Calculated properties

In2N5Sc2Y [R-3m, #166]; DFT-r2SCAN; average electron effective mass 0.62 m₀